First-principles data

| Compound | Case | Functional | Remark | Result |
|---|---|---|---|---|
| a-Ga-Zn-O (cation ratio Ga:Zn = 1:1) | O atom (neighbours Ga at 1.80 Å (which has 4 O), Ga at 1.84 Å (4 O), Zn at 1.96 Å (4 O)), defect-free, melt-quenched sample 5 | r2SCAN ΔSCF | not checked against measurements; a learned potential made the glass | core-level O 1s binding-energy shift (relative to its element's mean in the defect-free film) -0.09 eV |
| In-Ga-Zn oxide (amorphous, 2:1:3 metal atomic ratio) | O atom (neighbours Zn at 1.92 Å (which has 4 O), Zn at 2.00 Å (4 O), Zn at 2.16 Å (4 O), In at 2.16 Å (5 O); 2.33 Å from the defect) at an O vacancy holding one H (charge +1; as H on metal; the missing O was bonded to 3 In and 1 Zn; nearest metals In at 2.0 Å, Zn at 2.3 Å, In at 2.4 Å, In at 2.5 Å and Zn at 2.8 Å) | HSE06 ΔSCF on r2SCAN geometries | not checked against measurements; a learned potential made the glass; without the cell's charged background, about 0.2 eV higher per unit of positive charge | core-level O 1s binding-energy shift (relative to its element's mean in the defect-free film) -0.36 eV |
| a-HfO2 on monolayer MoS2 | O atom (bonded to 4 Hf at 2.06 to 2.44 Å; 4.2 Å from the defect's centre; 4.0 Å into the amorphous HfO2 from the other interface) at an O vacancy (charge +2; 6.1 Å into the amorphous HfO2 from the interface) in a stack | HSE06 ΔSCF on HSE06+D3(BJ) geometries | atoms' shifts narrowly missed their lab check; one small model of the interface; includes a wider rearrangement of the stack | core-level O 1s binding-energy shift (relative to the same atom without the defect) 0.89 eV |
| In-Ga-Zn oxide (amorphous, 1:4:1 metal atomic ratio) | O atom (neighbours Ga at 1.90 Å (which has 4 O), Ga at 1.93 Å (5 O), Ga at 2.01 Å (5 O), Zn at 2.05 Å (4 O); 2.34 Å from the defect) at an O vacancy (charge 0; the missing O was bonded to 1 In, 1 Ga and 2 Zn; nearest metals Zn at 1.7 Å, In at 1.7 Å, Zn at 1.8 Å, Ga at 2.4 Å and Ga at 3.6 Å) | HSE06 ΔSCF on r2SCAN geometries | not checked against measurements; a learned potential made the glass | core-level O 1s binding-energy shift (relative to its element's mean in the defect-free film) 0.85 eV |